When a sheet of NbSn3S8 is calculated with DFT-r2SCAN (remark: doubtful: the k-points may have missed a band edge, or a crossing of bands), the calculated gap between filled and empty levels is 0.042 eV.

When Ge_i^{0} in PbGe2Br6 (space group R-3m, no. 166) (36 atoms per supercell) is calculated with evGW0@PBEsol, the calculated gap between filled and empty levels is 1.572 eV.

When W_Cd in B1 cadmium(II) selenide (1/16 substitution) is calculated with DFT-r2SCAN, the calculated gap between filled and empty levels is 0.000 eV.

We ran DFT-HSE06 on Y_Ru in TiSi2-type Al2Ru (1/8 substitution) and found that its calculated gap between filled and empty levels is 0.000 eV.

We ran DFT-HSE06 on W_V in scheelite-type scandium orthovanadate (1/8 substitution) and found that its calculated gap between filled and empty levels is 2.057 eV, its net spin moment of the cell is 1 μB and its largest spin moment on one atom is 0.800 μB.

We ran DFT-HSE06 on Sb_In in InP (indium monophosphide) (1/16 substitution) and found that its calculated gap between filled and empty levels is 0.650 eV.

We ran vdW-DF3-opt1 on Ir_Ru in FeSi-type RuGe (1/16 substitution) and found that its calculated gap between filled and empty levels is 0.000 eV.

When V_Ti^{0} in FeRuTiGe (space group F-43m, no. 216) (32 atoms per supercell) is calculated with DFT-r2SCAN (remark: doubtful), the calculated gap between filled and empty levels is 0.000 eV.

We ran mBEEF on S substituting for I (site 1 of 2) in Ba4PbSeI2 (space group P2/m) (1 in 8) and found that its calculated gap between filled and empty levels is 0.000 eV.

We ran B1WC on stannite-type SnCdCu2Te4 and found that its calculated gap between filled and empty levels is 0.644 eV.

We ran TASK on a neutral Ga vacancy (site 3 of 3) in Ga3AlN4 (space group R3m) (32-atom cell) and found that its calculated gap between filled and empty levels is 0.741 eV.

When a neutral Cd vacancy (site 5 of 7) in Cd7ZnSe5Te3 (space group P3m1) (48-atom cell) is calculated with DFT-HSE06, the calculated gap between filled and empty levels is 0.000 eV and the largest spin moment on one atom is 0.092 μB.

When C_O (6-fold site) in tetragonal strontium hafnium oxide (space group I4/mcm, no. 140) (1/18 substitution) is calculated with HSE12, the calculated gap between filled and empty levels is 2.290 eV, the net spin moment of the cell is 2 μB and the largest spin moment on one atom is 1.159 μB.

When Mg_Mn in MnCaF5 (space group C2/c, no. 15) (1/4 substitution) is calculated with HISS (remark: not the ground state), the calculated gap between filled and empty levels is 0.973 eV, the net spin moment of the cell is 11 μB and the largest spin moment on one atom is 3.341 μB.

When V_N^{0} (site 1 of 6) in ordered Ga0.125Al0.875N (space group Amm2, no. 38) (48 atoms per supercell) is calculated with DD-r²SCANH, the calculated gap between filled and empty levels is 2.318 eV, the net spin moment of the cell is 1 μB and the largest spin moment on one atom is 0.092 μB.

We ran DFT-HSE06 on WCuBa2O6 (space group I4/mmm, no. 139) and found that its calculated gap between filled and empty levels is 2.981 eV and its largest spin moment on one atom is 0.777 μB.

We ran DFT-PBEsol on Cl_S (site 2 of 3) in Pb7S3Se4 (space group Cm, no. 8) (1/9 substitution) and found that its calculated gap between filled and empty levels is 0.000 eV.

We ran DFT-PBEsol on a neutral Si vacancy in SrCaSi (space group F-43m) (24-atom cell) and found that its calculated gap between filled and empty levels is 0.000 eV.

When Se substituting for Ag in chalcopyrite AgGaS2 (space group I-42d) (1 in 8) is calculated with DFT-HSE06, the calculated gap between filled and empty levels is 1.251 eV, the net spin moment of the cell is 1 μB and the largest spin moment on one atom is 0.446 μB.

We ran DFT-HSE06 on Cu_Mg (site 1 of 2) in β-magnesium molybdate (space group C2/m, no. 12) (1/4 substitution) and found that its calculated gap between filled and empty levels is 3.521 eV, its net spin moment of the cell is 1 μB and its largest spin moment on one atom is 0.804 μB.

We ran DFT-HSE06 on Al_Sn in SnFrBr3 (space group Pm-3m, no. 221) (25% Al-doped) and found that its calculated gap between filled and empty levels is 0.000 eV.

We ran DFT (LDA) on S_P (next to 4 Al) in AlGaPSb (space group P-4m2, no. 115) (1/8 substitution) and found that its calculated gap between filled and empty levels is 0.000 eV.

When Ag_Mo in α-molybdic anhydride (12.5% Ag-doped) is calculated with DFT (LDA) (remark: doubtful: the moment doesn't fit the electron count, so bands are partly filled on this k-mesh), the calculated gap between filled and empty levels is 0.000 eV.

We ran rVV10 on Mo_Sb in SnSb2Te4 (space group R-3m, no. 166) (1/8 substitution) and found that its calculated gap between filled and empty levels is 0.078 eV.